When Pd2 Si1 (P-62m) is measured, the formation enthalpy is -240.2 kJ/mol, or -0.8297 eV/atom. At the GGA-PBEsol level, orthorhombic Pd2 Si1 [Pnnm, orthorhombic] shows an E_form of -0.48 eV per atom.